First-principles data

Crystal	Symmetry	Case	Theory	Result
rhombohedral Y4Ir2Pd	R-3m, No. 166	(10-11) surface, 8.2 Å slab	r²SCAN	average nearest-neighbor distance 2.777 Å; slab thickness between the outermost nuclei 7.158 Å; shortest interatomic distance 2.716 Å
monoclinic InAlTe3	P21/c, No. 14	(0 1 0) surface, 12.2 Å slab	mBEEF	ionization energy 6.00 eV
tetragonal Y4HfN5	I4/m, No. 87	-	r²SCAN	N(E) within ~0.4 eV of E_F 0.136 states/eV per atom
cubic CdZrF6	Fm-3m, No. 225	(0 0 1) surface, 8.4 Å slab	HSE	ionization energy 11.47 eV
trigonal MgAu2AgAl2	P-3m1, No. 164	(10-10) surface, 15.5 Å slab	N12	N(E) within ~0.2 eV of E_F 0.351 states/eV per atom
hexagonal Na3Ba3PBi2	P-62m, No. 189	(10-10) surface, 21.7 Å slab	HSE	average nearest-neighbor distance 3.245 Å; slab thickness between the outermost nuclei 20.27 Å; shortest interatomic distance 3.115 Å
tetragonal Fe2Si	P4/mmm, No. 123	point defect Mn_Fe (next to 12 Fe and 2 Si), 1 in every 16 substituted	r²SCAN	N(E) within ~0.4 eV of E_F 0.635 states/eV per atom; degree of spin polarisation around E_F -25.40 %; net magnetic moment of the simulation cell (spin only) 22.49 Bohr magnetons; maximum spin magnetic moment on a single atom 3.092 Bohr magnetons
cubic ScHfIrCu	F-43m, No. 216	(1 1 0) surface, 9.1 Å slab	vdW-DF-cx	calculated bandgap 0.00 eV